DFT results

* wurtzite GaP [P6₃mc], (112̄0) in-plane biaxial strain of +0.5%: r²SCAN+D3(BJ)-ATM ε_∞ (isotropic average) 9.238, long-wavelength refractive index n_∞ averaged over polarisation directions 3.039 [experiment: unstrained GaP (F-43m): refractive index 3.45 (300 K); unstrained GaP (cubic, F-43m): electronic permittivity 9.1]
* TiV₃Ru₄ [P4/mmm]: AM05 density of states N(E) averaged over approximately E_F ± 0.2 eV 1.322 states/eV per atom
* Au₃Ag₂ [C2/m]: DFT (LDA) calculated bandgap energy 0.00 eV
* V₄Ni [C2/m], (001) in-plane biaxial strain of +3%: DFT-HSE06 calculated bandgap energy 0.00 eV
* ordered CaZr₀.₅Ti₀.₅O₃ [C2/m]: AM05 m_e* 0.78 m_e
* MoNb₄CN₄ [P3m1]: LDA+SOC density of states N(E) averaged over approximately E_F ± 0.2 eV 0.237 states/eV per atom
* KRhS₂ [P3̄m1]: DFT-HSE06 calculated smallest valence-to-conduction band gap at the same k-point 2.511 eV
* NbWRu₆Si₄ [I4/mmm], -0.5% axial strain in the [001] direction: HISS calculated bandgap energy 0.00 eV